RPA@r2SCAN run on monoclinic Ga2SeS (Cm, no. 8) finished: formation energy = -0.71 eV/atom
HSE06 run on monoclinic FeCo3Pt (P21/m, no. 11), ε_biax = +1.5% in the (001) plane (remark: doubtful: the cells may be in different spin or electronic states, so their differences needn't come from the stated change) finished: total magnetic moment per atom = 1.89 μB per atom
vdW-DF3-opt1 run on tetragonal Ti3Pd5 (P4/mmm, no. 123), under an applied pressure of 5 GPa finished: volume per atom = 14.8 Å^3/atom
r2SCAN run on VRu3 (Pm-3m) finished: formation energy = -0.09 eV/atom
GW (G0W0@PBEsol) run on L10 NbIr finished: calculated bandgap = 0.00 eV [observed: NbIr (phase not stated): band gap 0 eV (a metal, no gap)]
PET-OMAD-S (machine-learned potential) run on α-PbO2, +1.6% uniaxial strain parallel to [001] finished: E_strain = 1.214 meV atom⁻¹, uniaxial stress (tension positive) = 1.728 GPa
SevenNet-0 (machine-learned potential) run on tetragonal TiWMn (I4mm, no. 107) (remark: doubtful: it relaxed to a cell whose proportions differ from the given one's by over 8%) finished: volume per atom = 14.2 Å^3/atom
HSE06+D3 run on trigonal Bi4Sb2Se3 (P-3m1, no. 164) finished: calculated Eg (direct) = 0.880 eV
PBEsol run on orthorhombic Nb3Mo5 (Imm2, no. 44) finished: bulk modulus B = 243 GPa
PET-OMat-S (machine-learned potential) run on tetragonal ZnY2Cu2 (P4/mbm, no. 127) finished: c44 = 26.16 GPa, ν_VRH = 0.368
LDA run on HfNb2MoC4 (C2/m), +1.5% uniaxial strain along [001] finished: electronic DOS in a window of about ±0.2 eV centered on the Fermi energy = 0.406 states/eV per atom, E_strain = 3.168 meV atom⁻¹, uniaxial stress (tension positive) = 6.356 GPa
r2SCAN run on stannite Cu2ZnGeTe4, ε_biax = +0.5% in the (110) plane finished: volume per atom = 27.4 Å^3/atom